Task: estimate the DFT (r2SCAN) result for Sr3BiO6 (R-3).
Answer: slope of ln(magnetic moment) vs. ln(volume) 0.12 and bulk modulus under hydrostatic loading 84.2 GPa

Task: estimate the DFT (r2SCAN) result for CaMgPt2Al (I-4m2).
Answer: real part of the dielectric function at 633 nm -6.8 and Im(ε) at 633 nm 11

Task: estimate the DFT (r2SCAN) result for V4W3Cr2 (C2/m).
Answer: ε2 at 0.5 eV excluding the intraband (Drude) term 90, ε2 at 0.75 eV excluding the intraband (Drude) term 52, ε2 at 1 eV excluding the intraband (Drude) term 36, ε2 at 1.25 eV excluding the intraband (Drude) term 31, ε2 at 1.5 eV excluding the intraband (Drude) term 30 and ε2 at 2 eV excluding the intraband (Drude) term 26

Q: What does r2SCAN+rVV10 give for Na2Tl2Se3 (C2/m)?
A: The nearest-neighbour bond length d(Tl–Se) is 2.76 Å and the nearest-neighbour bond length d(Na–Se) is 2.96 Å.

Q: What does r2SCAN shifted to the HSE06 gap give for NaRa4CuO4(CO3)2 (I-42m)?
A: The n∞ is 1.87, the electronic dielectric constant is 3.49, the real part of the complex refractive index at 589 nm is 1.92, the long-wavelength birefringence is 0.079, the birefringence (λ = 589 nm) is 0.118 and the V-number is 20.

Q: What does DFT (r2SCAN) give for GaTaF6 (Fm-3m)?
A: The ΔE(VB1–VB2) is 2.57 eV.

Q: What does r2SCAN+rVV10 give for RbSrBr2Cl (Cmcm)?
A: The heat of formation is -2.4 eV/atom.

Q: What does DFT (r2SCAN) give for Zr4Zn2S (C2/m)?
A: The heat of formation is -0.7 eV/atom.

Q: What does DFT (r2SCAN) give for Ti2W2Mn (I4/mmm)?
A: The bulk modulus B0 is 153 GPa.

Q: What does hybrid DFT (HSE06) give for RbYbCoO3 (Cmcm)?
A: The calculated E_gap is 3.6 eV.

Q: What does DFT (r2SCAN) give for MgPd5Si2 (Immm)?
A: The spectral width of the indefinite-permittivity range is 0.00 eV and the ⟨ε2^inter⟩ (800–2500 nm) is 38.

Q: What does DFT (r2SCAN) give for ScMgZrAg (P4mm)?
A: The electronic density of states at the Fermi level N(EF) is 0.84 per eV per atom.